Simulation summary

When a free-standing (100) film of 6 cation layers cut from polar orthorhombic (Pca21) Hf0.5Zr0.5O2 (polar axis c, Hf and Zr in alternate planes, with 2 × (O replaced by 2 F) on each face per 26 Å² cell) is calculated with r²SCAN+rVV10 (remark: not checked against measurements), the mean bond length in cation layer 1 (counted from the polarization's positive face) is 2.090 Å, the mean bond length in cation layer 2 (counted from the polarization's positive face) is 2.142 Å, the mean bond length in cation layer 3 (counted from the polarization's positive face) is 2.140 Å, the mean bond length in cation layer 4 (counted from the polarization's positive face) is 2.140 Å, the mean bond length in cation layer 5 (counted from the polarization's positive face) is 2.142 Å and the mean bond length in cation layer 6 (counted from the polarization's positive face) is 2.085 Å.

We ran r²SCAN+rVV10 on a Pca2_1 ZrO₂ (011) slab in vacuum (8 cation layers) (polar along c, added NH₂⁻/H⁺ ion pairs at 1 per 38 Å² cell, anion on the positive face and cation on the negative) (remark: not checked against measurements) and found that its mean bond length in cation layer 1 (counted from the polarization's positive face) is 2.107 Å, its mean bond length in cation layer 2 (counted from the polarization's positive face) is 2.144 Å, its mean bond length in cation layer 3 (counted from the polarization's positive face) is 2.152 Å, its mean bond length in cation layer 4 (counted from the polarization's positive face) is 2.148 Å, its mean bond length in cation layer 5 (counted from the polarization's positive face) is 2.147 Å and its mean bond length in cation layer 6 (counted from the polarization's positive face) is 2.145 Å.

When Pmn21-HfO₂ (polar orthorhombic) as a freestanding (100) slab 5 cation layers thick (pristine surface, indexed using lattice parameters 3.4, 5.1 and 3.8 Å) is calculated with r²SCAN+rVV10 (remark: not checked against measurements), the mean bond length in cation layer 1 (counted from the surface, mean of both faces) is 2.046 Å, the mean bond length in cation layer 2 (counted from the surface, mean of both faces) is 2.140 Å and the mean bond length in cation layer 3 (counted from the surface, mean of both faces) is 2.117 Å.